Calculated properties

| Compound | Space group | Method | Result |
|---|---|---|---|
| C2 Mo1 Np1 | No. 62 | DFT (r2SCAN) | closest Mo–C contact distance 2.11 Å; closest Np–C contact distance 2.41 Å |
| Cs3 O3 S1 V1 | No. 11 | hybrid DFT (HSE06) | calculated band-gap energy 4.3 eV |
| PbMnVCl6 | P-31c | r²SCAN+U+rVV10 shifted to the HSE06 gap | direct-transition absorption onset at α = 1 × 10⁴ cm⁻¹ 3.54 eV; calculated E_onset − Eg 0.12 eV; direct-transition absorption onset at α = 10 × 10⁴ cm⁻¹ 3.85 eV; direct absorption coefficient at 589 nm 0.00 per μm; maximum theoretical PV efficiency for a 0.5-micrometer-thick absorber (direct absorption only) 1.1 % |
| Ca1 Ga2 Pd3 | No. 191 | DFT (r2SCAN) | formation energy per atom -0.8 eV per atom |
| Cu3 Ga1 Ge4 Y2 | No. 115 | DFT (r2SCAN) | V/N 17 A^3/atom |
| As1 Se2 Te3 Y6 | No. 12 | r²SCAN+rVV10 | Y 4d projected DOS at the Fermi level (states/eV per Y atom) 0.61; As 4s projected DOS at the Fermi level (states/eV per As atom) 0.005; As 4p projected DOS at the Fermi level (states/eV per As atom) 0.049; Te 5s projected DOS at the Fermi level (states/eV per Te atom) 0.005; Te 5p projected DOS at the Fermi level (states/eV per Te atom) 0.073; Se 4p projected DOS at the Fermi level (states/eV per Se atom) 0.042 |
| Hf1 Nb5 | No. 65 | DFT (r2SCAN) | incompressibility 158 GPa |
| Cr1 O41 V16 | No. 25 | r²SCAN+U+rVV10 | mean atoms-in-molecules (AIM) basin volume for Cr 6.8 Å3; mean atoms-in-molecules (AIM) basin volume for V 6.9 Å3; mean atoms-in-molecules (AIM) basin volume for O 14.1 Å3 |
| C2 Cl5 La4 | No. 71 | r²SCAN+rVV10 | C_abs/V of a small sphere in water (400–700 nm) 14 μm²/μm³; C_abs/V of a small sphere in water (700–1350 nm) 5.7 μm²/μm³ |
| Ga1 O13 Pb4 Sb3 | No. 160 | DFT (r2SCAN) | O 2p orbital occupancy per atom 5.0; barycentre of the filled part of the O 2p band referenced to the valence band edge Ev -2.72 eV |
| C2 In1 S1 Ta4 | No. 187 | DFT (r2SCAN) | free-carrier plasma energy without interband screening 4.76 eV; lowest principal unscreened plasma frequency 2.40 eV; lowest bulk plasmon energy 21.72 eV; negative of the ratio of the real to the imaginary part of the permittivity at 633 nm 0.32; fraction of incident sunlight absorbed by an opaque specimen 40 %; luminous transmittance of a 10 nm thick film 31 % |
| Al6 Fe1 Si2 | No. 189 | DFT (r2SCAN) | Fe 3d projected DOS at the Fermi level (states/eV per Fe atom) 0.36; Al 3p projected DOS at the Fermi level (states/eV per Al atom) 0.10; Si 3p projected DOS at the Fermi level (states/eV per Si atom) 0.16 |
| HfZrAu4 | P4/mmm | DFT (r2SCAN) | optical dielectric constant (real part, 633 nm) 13; absorptive part ε2 of the complex permittivity for 633 nm light 18 |
| Ag2 La1 Mg1 | No. 225 | DFT (r2SCAN) | formation energy per atom -0.3 eV per atom |
| L12 Ni3Cu | - | DFT (r2SCAN) | C_abs/V of a small sphere in water (400–700 nm) 18 μm²/μm³; C_abs/V of a small sphere in water (700–1350 nm) 3.5 μm²/μm³ |
| Ga1 Ni2 | No. 194 | DFT (r2SCAN) | optical dielectric constant (real part, 633 nm) -7.0; absorptive part ε2 of the complex permittivity for 633 nm light 12 |